Within DD-PBE0 on HSE06 geometries, a magnesium–vacancy defect pair (MgHf–VO) in monoclinic HfO2 (charge -1, spin 1/2, on the O site with 3 Hf at a mean 2.08 Å, about C1 symmetry, nucleus: O with 2 Hf at 1.98 to 2.07 Å and 1 Mg at 2.03 Å, 3.94 Å from the atom with the most spin) is found to have an isotropic part of the ¹⁷O hyperfine tensor of -8.77 MHz, an electron–nuclear dipolar coupling constant T for ¹⁷O (A∥ = A_iso + 2T) of -1.10 MHz, an electric quadrupole interaction constant eQV_zz/h of O-17 of 0.60 MHz and a spin-up minus spin-down electron count in the atom's Voronoi cell of 0.020 electrons.
Within r2SCAN on HSE06 geometries, a boron–magnesium defect pair (BSi–MgSi) in low quartz (SiO2) (charge 0, spin 1/2, about C1 symmetry, nucleus: O with 1 O at 1.33 Å and 1 Si at 1.72 Å, 1.33 Å from the atom with the most spin) (remark: in a test radical the isotropic part was over 25% off the all-electron value) is found to have an isotropic part of the ¹⁷O hyperfine tensor of -45.8 MHz and an electron–nuclear dipolar coupling constant T for ¹⁷O (A∥ = A_iso + 2T) of -61.5 MHz.